Relaxed structures from a DFT study of one impact of a neutral 25 eV Ar atom on β-Si3N4(0001) with 6.0 NH2 and 6.0 NH per nm², after 6.0 exchanges per nm² of NH2 for Cl; incident along the normal, on a line that passes 0.08 Å from H 0.7 Å above the top and 0.49 Å from N 0.1 Å below the top

They can include metastable forms, forms that only their symmetry keeps from distorting, and reference structures, such as a clean host or a free molecule. Many lattices were held, and may come from another functional. Learned potentials proposed many of the starting structures, and made any amorphous part.

A slab after an impact (9 Cl, 27 H, 60 N and 45 Si atoms), relaxed in r2SCAN with the first 60 atoms held:
141
Lattice="-6.5791 11.3953 0 -6.5791 -11.3953 0 0 0 22.8" pbc="T T F"
H -6.299 -6.236 2
H -8.83 -2.822 2
H -4.608 -2.337 2
H -2.251 0.976 2
H -6.299 1.361 2
H -11.187 1.461 2
H -8.83 4.775 2
H -4.608 5.26 2
H -6.299 8.957 2
H -7.236 -8.669 2.36
H -8.612 -5.731 2.36
H -3.89 -4.592 2.359
H -2.033 -1.933 2.36
H -7.236 -1.072 2.36
H -10.469 -0.794 2.359
H -8.612 1.866 2.36
H -3.89 3.005 2.359
H -7.236 6.525 2.36
N -6.782 -9.003 3.197
N -4.386 -7.597 3.197
Si -5.427 -6.218 3.197
N -8.549 -5.171 3.197
N -4.406 -4.818 3.197
Si -9.251 -3.586 3.197
Si -5.059 -1.591 3.197
N -6.782 -1.406 3.197
N -1.97 -1.372 3.197
N -10.985 -1.02 3.197
N -4.386 0 3.197
Si -2.672 0.213 3.197
Si -5.427 1.379 3.197
Si -11.638 2.207 3.197
N -8.549 2.426 3.197
N -4.406 2.779 3.197
Si -9.251 4.011 3.197
Si -5.059 6.006 3.197
N -6.782 6.191 3.197
N -4.386 7.597 3.197
Si -5.427 8.975 3.197
Si -7.731 -8.975 4.649
N -6.376 -6.19 4.649
Si -8.099 -6.006 4.649
Si -3.907 -4.011 4.649
N -2.193 -3.798 4.649
N -8.752 -2.778 4.649
N -4.609 -2.426 4.649
Si -1.52 -2.207 4.649
Si -7.731 -1.378 4.649
Si -10.487 -0.213 4.649
N -8.772 0 4.649
N -2.173 1.02 4.649
N -11.188 1.372 4.649
N -6.376 1.406 4.649
Si -8.099 1.591 4.649
Si -3.908 3.586 4.649
N -2.193 3.798 4.649
N -8.752 4.818 4.649
N -4.609 5.171 4.649
Si -7.731 6.218 4.649
N -6.376 9.003 4.649
N -6.797 -9.011 6.099
N -4.389 -7.603 6.104
Si -5.421 -6.22 6.1
N -8.537 -5.184 6.099
N -4.408 -4.807 6.098
Si -9.158 -3.586 6.103
Si -5.066 -1.593 6.101
N -6.792 -1.428 6.094
N -1.957 -1.382 6.101
N -10.979 -0.993 6.088
N -4.387 -0.002 6.105
Si -2.67 0.204 6.1
Si -5.425 1.382 6.101
Si -11.642 2.193 6.113
N -8.53 2.429 6.09
N -4.411 2.798 6.097
Si -9.254 4 6.098
Si -5.113 5.929 6.102
N -6.806 6.171 6.104
Si -5.474 9.084 6.114
N -4.389 7.599 6.237
H -4.388 7.601 7.317
Si -8.093 1.584 7.547
Si -7.738 -8.987 7.56
N -6.373 -6.21 7.553
Si -8.084 -6.013 7.573
Si -3.922 -4.005 7.565
N -8.743 -2.782 7.556
N -4.604 -2.416 7.558
Si -1.514 -2.22 7.57
Si -7.74 -1.366 7.557
Si -10.49 -0.231 7.633
N -8.76 0.006 7.589
N -2.203 1.029 7.554
N -11.177 1.374 7.56
N -6.369 1.398 7.552
Si -3.907 3.585 7.565
N -8.778 4.813 7.556
N -4.611 5.172 7.56
Si -7.759 6.2 7.575
N -6.386 8.973 7.561
N -2.203 -3.807 7.66
N -2.197 3.799 7.654
N -6.729 -9.003 8.924
N -8.59 -5.106 8.918
N -4.448 -4.882 8.925
N -6.733 -1.408 8.929
N -2.003 -1.317 8.927
N -10.913 -1.095 8.948
N -8.579 2.468 8.92
N -4.444 2.729 8.933
N -6.735 6.158 8.933
Si -5.424 -6.26 9.001
Si -9.264 -3.55 9.029
Si -5.053 -1.577 9.004
Si -2.702 0.217 8.999
Si -5.433 1.358 9.002
Si -11.628 2.19 9.016
Si -9.282 3.999 9.001
Si -5.061 6.011 9.018
N -4.396 7.596 8.971
Si -5.369 9.066 9.015
N -4.395 0 9.074
N -10.972 3.78 9.076
H -7.194 -8.767 9.798
H -8.548 -5.622 9.794
H -3.979 -4.623 9.789
H -1.933 -1.823 9.808
H -7.201 -1.128 9.789
H -8.653 1.902 9.764
H -3.956 2.969 9.793
H -7.176 6.516 9.778
Cl -6.443 -6.249 10.803
Cl -4.548 -2.451 10.807
Cl -2.202 1.09 10.807
Cl -11.152 1.331 10.81
Cl -6.436 1.36 10.806
Cl -8.78 4.886 10.803
Cl -4.522 5.184 10.821
Cl -6.433 8.875 10.797
Cl -8.762 -2.791 10.857
